DFT results

At the ωB97X level, tin silicide (SnSi5) (C2/m, monoclinic) shows a computed direct band gap of 5.630 eV.